Calculations on tetrakis(dimethylamido)hafnium adsorbed on a full inhibitor layer of butyl(dimethylamino)dimethylsilane (bound by SiMe2(nBu)(NMe2) + H* → SiC6H15* + C2H7N; 2.1 per nm²), less one molecule per cell, on amorphous SiO2 with 4.1 OH per 100 Å² of surface (supercell area of 1.45 nm²) with r2SCAN+rVV10 (remark: one patch of a glass that a learned potential made; the slab has a lower form) yield a shortest distance from the molecule's N to the surface's H of 1.68 Å, a precursor Hf height relative to the top of the undisturbed layer (highest heavy atom) of -1.2 Å and a Bader charge of the adsorbate of 0.10 e.
Calculations on tetrakis(dimethylamido)hafnium adsorbed on a full inhibitor layer of hexafluoroacetylacetone (enol) (bound by Hhfac + NH2* → C5HO2F6* + NH3; 1.7 per nm²), less one molecule per cell, on amorphous Si3N4 with 4.3×10¹⁴ cm⁻² NH2 and 4.3×10¹⁴ cm⁻² NH (supercell area of 1.16 nm²) with r2SCAN+rVV10 (remark: one patch of a glass that a learned potential made; the slab has a lower form) yield a shortest distance from the molecule's N to the surface's H of 2.12 Å, a precursor Hf height relative to the top of the undisturbed layer (highest heavy atom) of 0.1 Å and a Bader charge of the adsorbate of 0.06 e.
With r2SCAN+rVV10, we obtain for (diethylamino)trimethylsilane adsorbed on amorphous HfO2 with 6.7 OH per 100 Å² of surface (supercell area of 1.19 nm²) (remark: one patch of a glass that a learned potential made) a shortest distance from the molecule's N to the surface's H of 1.87 Å and a Bader charge of the adsorbate of 0.04 e.
Calculations on (cyclopentadienyl)tris(dimethylamido)hafnium adsorbed on TiN(111) capped by 1 ML O in the next-layer N positions, with one in three O bearing H (supercell area of 0.93 nm²) with r2SCAN+rVV10 (remark: crowded by its periodic images) yield a shortest distance from the molecule's N to the surface's H of 1.57 Å, a maximum Hf-N bond strain in the molecule on adsorption of 5 % and a Bader charge of the adsorbate of 0.18 e.